Crystal; Space group; Case; Method; Remark; Spin population summed over all Co atoms [electrons]; Spin population summed over all Hf atoms [electrons]; Spin population summed over all O atoms [electrons]; Spin population summed over all Zr atoms [electrons]
ordered Hf0.5Zr0.5O2; Pc; Co_Hf, polar orthorhombic, layer-by-layer Hf/Zr ordering on (001), defect charge 0, total spin 5/2, defect point group ≈ C1; DD-PBE0 on HSE06 geometries; a lower, rearranged state exists; 3.18; 0.00; 1.82; 0.00